Computed values

(2×1)-reconstructed Si(100) surface with each dimer atom capped by a single Cl, etch step (*Si)2(*SiCl)SiCl + HCl(g) → (*Si)2SiCl2 + *SiHCl (HCl breaking the Si-Si dimer bond; doped with P; P in place of a subsurface Si, two bonds from the site), 1.18 nm² cell; transition-state theory on HSE06-D3(BJ)//r²SCAN+rVV10 (remark: r2SCAN+rVV10 missed its lab check on barriers; a state is metallic, and so sensitive to the k-mesh; for very heavy doping, and the dopant's effect is uncertain by about 0.1 eV; its electronic state is in doubt); log10 reaction rate (s⁻¹ per free site, from gas, 1 Torr, 25 °C): -26.1; log10 reaction rate (s⁻¹ per free site, from gas, 1 Torr, 250 °C): -13.6; log10 reaction rate (s⁻¹ per free site, from gas, 1 Torr, 600 °C): -6.9; common logarithm of the rate coefficient in s⁻¹ for crossing the barrier from the adsorbed state at 25 °C: -20.4; common logarithm of the rate coefficient in s⁻¹ for crossing the barrier from the adsorbed state at 250 °C: -7.1